Calculated properties

CuCNS in P63mc, Rh substituting for Cu, 1 in 8 / HSE06 (remark: doubtful: it includes the strain energy of another functional's geometry) / substitution energy E_sub 2.30 eV